formula & symmetry & case & method & remark & substitution energy [eV] \\
\hline
Fe-Rh-Al compound FeRh3Al2 & P4/mmm & Ni_Fe, substituted fraction x = 1/4 & SOGGA & doubtful: it includes the strain energy of another functional's geometry & 0.07 \\
Cd2Hg4Se3Te3 & Cm & Ga_Hg (next to 2 Se and 2 Te), substituted fraction x = 1/12 & DFT (PBEsol) & doubtful & -0.21 \\
Ag3SbSe3 & R-3 & P_Sb, substituted fraction x = 1/4 & r2SCAN+rVV10+SOC & doubtful: it includes the strain energy of another functional's geometry & 1.37 \\
Cr4VTe8 & P-3m1 & Sb substituting for Te (4-fold site), 1 in 16 & r2SCAN meta-GGA & doubtful: it includes the strain energy of another functional's geometry & 1.09 \\
Ti4N3 (titanium nitride) & Cmmm & W_Ti (5-fold site), substituted fraction x = 1/16 & BEEF-vdW & doubtful: it includes the strain energy of another functional's geometry & 2.83 \\
Ag-Zn-In compound Ag5ZnIn & P4/mmm & Sn_In, substituted fraction x = 1/4 & r2SCAN+rVV10 & - & 0.27 \\
In5Ga3P6Sb2 & Fmm2 & Sn_In (next to 4 P), substituted fraction x = 1/10 & PET-MAD-S 1.6+D3(BJ) (machine-learned potential) & - & 0.90 \\
TaSi2 & P3212 & Cr substituting for Si, 1 in 18 & DFT (PBEsol) & - & 2.06 \\
KTcCl3 & Cc & Se substituting for Cl (site 1 of 6), 1 in 24 & r2SCAN+rVV10 & doubtful: it includes the strain energy of another functional's geometry & 1.39 \\
Pt5S2Se6Te2 & P1 & Bi_Te (site 1 of 2), substituted fraction x = 1/4 & rVV10 & - & 0.15 \\
V-Co compound V7Co & Im-3m & Zr_V (next to 8 V), substituted fraction x = 1/28 & PET-OMat-S (machine-learned potential) & - & 1.32 \\
MgCuO2 (magnesium copper oxide) & Cmme & Li_Cu, substituted fraction x = 1/8 & BEEF-vdW & doubtful: it includes the strain energy of another functional's geometry & -2.61 \\
Mg-Zr-Ga compound Mg3Zr2Ga3 & Pmmm & Cd_Mg (site 1 of 3), substituted fraction x = 1/12 & MACE-MPA-0 (machine-learned potential) & - & 0.02 \\
Ru-Cu-Al compound RuCu3Al4 & P4/mmm & Si_Al, substituted fraction x = 1/16 & HSE06 hybrid DFT & - & 0.78 \\
Ba-Mg-Ag compound Ba2MgAg7 & P-4m2 & Ca_Mg, substituted fraction x = 1/4 & PET-OMat-S (machine-learned potential) & - & -0.17 \\
Li4MoO5 (lithium molybdenum oxide) & P-1 & P_O (site 2 of 5), substituted fraction x = 1/20 & BEEF-vdW & doubtful: it includes the strain energy of another functional's geometry & 6.60 \\